LaBiAl2O6 (I-42m, no. 121)
functional: PBE
remark: doubtful: the cell and its end members may not have kept one structure
mixing enthalpy with respect to I4/mcm LaAlO3 and I4/mcm BiAlO3: -2.475 meV/atom